compound  case  method  remark  result
clean Si0.25Ge0.75(001) with the 2×1 reconstruction  band of the symmetric C-H stretch of CH3 bonded to Si (one mode per cell) at the reacting site after the step SiH3CH3(g) → SiH2CH3* + H* (at the two atoms of one dimer (bare Si and bare Si)), A_cell = 2.5 nm²  GGA-PBEsol  the product may have lower forms  mean length of the stretching bonds 1.103 Å
c-BN  Fe_B, net charge +1 e  r²SCAN  -  Bader charge of N (mean over 4 atoms 1.7 Å from the defect's centre) -1.82 e; Bader charge of B (mean over 11 atoms 2.6 Å from the defect's centre) 2.19 e
alpha-Al2O3  (La_Al + Zr_Al) complex, charge +2, spin 1/2, about C1 symmetry, nucleus: O with 4 Al at 1.85 to 1.97 Å, 2.58 Å from the atom with the most spin  r²SCAN on HSE06 geometries  -  quadrupole coupling eQVzz/h of ¹⁷O 1.93 MHz; net spin on the atom (in its Voronoi cell) 0.035 electrons
amorphous In-Ga mixed oxide with a molar In-to-Ga ratio of 1:5  O atom (bonded to 2 Ga; 2.81 Å from the defect) at interstitial H (charge -1; as H on metal; nearest metals Ga at 1.6 Å, Ga at 2.3 Å, Ga at 2.4 Å, Ga at 2.8 Å and Ga at 3.0 Å)  LAK on r²SCAN geometries  such values missed their lab check; a learned potential made the glass; usually not the lowest form at this charge  quadrupole coupling C_Q of ¹⁷O -5.53 MHz
tetragonal rutile SnO2  K_Sn  DD-RSH-CAM  -  emission width at 300 K (electron capture at charge +1) 0.69 eV
clean Pt(111) surface  surface Pt atom (bonded to 9 Pt, and to Si of the adsorbate; 0.1 Å above the adsorbate-free surface's top heavy atom) beside reacted SiHCl3 (split into Cl3Si (on Pt) and H (on Pt)), 0.94 nm⁻² coverage  r²SCAN ΔSCF on r²SCAN+rVV10 geometries  its lab check passed, but had no case like this; other products may be lower  core-level Pt 4f7/2 binding energy (from the Fermi level, calibrated to one measured line) 71.77 eV; core-level Pt 4f7/2 binding-energy shift (relative to the substrate's own line) 0.71 eV; initial-state part of the Pt 4f7/2 shift (relative to the substrate's own line) 0.16 eV; final-state (screening) part of the Pt 4f7/2 shift (relative to the substrate's own line) 0.55 eV
Y dissolved interstitially in a-SiCN:H with 21% H  mean over the most stable site of each cell  r²SCAN+rVV10 on r²SCAN geometries  not checked against measurements; the glass is a bond-switching model; the guest binds to a flaw of the glass in some cells; charge or spin leaves the guest in some cells  transition level above valence band (+3/+2) 0.53 eV; transition level above valence band (+2/+1) 0.69 eV
bixbyite In2O3  As_O, charge state +3, As relaxed off-center, resembling an interstitial–vacancy pair  GGA-PBEsol  -  distance from As to O (the nearest O among the neighbors of As and of its starting site) 1.84 Å; stretching force constant between As and O (the nearest O among the neighbors of As and of its starting site) 13.6 eV/Å²; distance from As to O (the 2nd nearest O among the neighbors of As and of its starting site) 1.85 Å; stretching force constant between As and O (the 2nd nearest O among the neighbors of As and of its starting site) 12.9 eV/Å²; distance from As to In (the nearest In among the neighbors of As and of its starting site) 2.55 Å; stretching force constant between As and In (the nearest In among the neighbors of As and of its starting site) 8.2 eV/Å²